Calculated properties

TaNbC2 in P-6m2; PBE; formation energy: -0.53 eV atom⁻¹
K2AgBi in Cmcm; PBE; lattice constant a: 10.80 Å; unit-cell edge length b: 8.478 Å; lattice constant c: 6.481 Å; ρ: 4.422 g/cm³; ⟨d_NN⟩: 3.238 Å; average distance between K and its 15 nearest neighbours: 4.001 Å
ZrTe in P-6m2, (11-20) surface plane, 15.2 Å slab; PBE; surface energy γ: 1.04 J/m²
TaNb2C3 in Immm, substitutional lead on the tantalum site, biaxial ε_∥ = +2% in (001) ({110} in cubic indices), 1/5 substitution; r2SCAN; substitutional energy: 7.58 eV
Na4SnO4 in P-1; PBEsol; lattice constant a: 5.875 Å; unit-cell edge length b: 5.887 Å; lattice constant c: 8.847 Å
Ge2SSe in Pmc21, 2D form, 2-layer; optB86b-vdW (remark: doubtful: it includes the strain energy of another functional's geometry); cleavage energy E_cl: 0.52 J/m²
HfTiGe2Si2 in F222; PBEsol; mean density of states in a window of roughly ±0.4 eV centred on E_F: 0.337 states/eV per atom
alpha′-CoFe, (110) surface plane, 5.9 Å slab; vdW-DF; mean density of states in a window of roughly ±0.2 eV centred on E_F: 0.792 states/eV per atom; DOS spin polarization near E_F: -56.10 %; maximum site-projected spin moment: 2.949 Bohr magnetons
ScInN2 in C2/m; LDA; computed bandgap energy: 1.37 eV
rutile-type MnF2; PBE; computed widest gap in the density of states around E_F: 2.452 eV; computed E_LUMO − E_HOMO: 2.452 eV; vs experimental value: band gap = 9.0 eV (rutile)
Sr2SeS in P4/mmm, P substituting for Se, 1 in 8; PBE; substitutional energy: 3.12 eV
In, (110) surface slab, thickness ≈ 10 Å, Au substituted for the outermost In; PBEsol; mean density of states in a window of roughly ±0.2 eV centred on E_F: 0.332 states/eV per atom
AgNiSn2 in P-3m1, (10-10) surface, 3.6 Å film; PBE; ⟨d_NN⟩: 2.614 Å; film thickness measured between the outermost atomic centers: 1.986 Å; shortest interatomic contact: 2.571 Å
In2BP2As in I-4m2, (100) surface plane, 5.7 Å slab; PBE; vacuum work function: 4.76 eV
PtNiSi2 in Pmc21, (110) surface plane, 8.8 Å slab; PBEsol; vacuum work function: 4.82 eV
Hf2ZrTiO8 in C222; MACE-MPA-0+D3(BJ) (machine-learned potential) (remark: doubtful: the cell and its end members may not have kept one structure); E_mix (ref. HfZrO4 and HfTiO4, both I-4m2): 4.643 meV/atom
CdHgAsI in R3m, neutral mercury vacancy defect, 28-atom cell, chemical potentials of the pure elements; WC (remark: doubtful: it includes the strain energy of another functional's geometry); formation energy: 1.01 eV
MnP-type PdSi, (010) surface plane, 3.5 Å slab; PBEsol; mean density of states in a window of roughly ±0.2 eV centred on E_F: 0.468 states/eV per atom
Ge2InSbTe5 in P3m1, substitutional arsenic on the tellurium site (site 3 of 5), sublattice concentration 1/20; LDA (remark: doubtful: it includes the strain energy of another functional's geometry); substitutional energy: 0.48 eV
K2TaNbO6 in P4/mmm, neutral O vacancy (next to 2 Ta), 30-atom cell, from the pure elements; LDA; formation energy: 6.21 eV
In3GaO6 in R3, Pb substituting for In (site 3 of 3), 1 in 12; revPBE; computed widest gap in the density of states around E_F: 0.887 eV; computed E_LUMO − E_HOMO: 0.000 eV
Y3In2N5 in R-3m, substitutional cadmium on the indium site, sublattice concentration 1/6; PBE; substitutional energy: 1.49 eV
galena (PbS) in Fm-3m; PBE; computed widest gap in the density of states around E_F: 0.590 eV; computed E_LUMO − E_HOMO: 0.590 eV; vs experimental value: band gap = 0.41 eV (direct)
CuCr2Se4 in I41/amd, substitutional silver on the copper site, sublattice concentration 1/4; PBEsol; mean density of states in a window of roughly ±0.4 eV centred on E_F: 0.353 states/eV per atom; DOS spin polarization near E_F: 66.43 %; total magnetization of the cell: 20.54 Bohr magnetons; maximum site-projected spin moment: 2.614 Bohr magnetons